DFT results

According to r2SCAN+rVV10, As$_{2}$CdSr in Pnma has a net magnetic moment μ of 0.00 μB per atom.

At the DFT-r2SCAN level, SrThCu2Ge2N2 in P4mm shows a net magnetic moment μ of 0.00 μB per atom.

According to DFT-r2SCAN, ScTaW2C4 in No. 58 has a net magnetic moment μ of 0.00 μB per atom.

According to r2SCAN+rVV10, TlY(C$_{2}$O$_{4}$)$_{2}$·4H$_{2}$O in I4$_{1}$/a has a net magnetic moment μ of 0.00 μB per atom.